Crystal  Space group  Functional  Result
SrRuSn₃  I4mm, No. 107  DFT-r2SCAN  unscreened intraband plasma energy 3.66 eV; smallest principal value of unscreened ħω_p 3.55 eV; lowest plasmon energy 13.40 eV; localized surface plasmon resonance quality factor −ε_1/ε_2 at 633 nm 0.14; solar absorptance at zero transmittance 44 %; T_lum (film thickness 10 nm) 30 %
VMnAl  P4/nmm, No. 129  DFT-r2SCAN  worst-axis ρ_0λ 31.4 ×10⁻¹⁶ Ω m²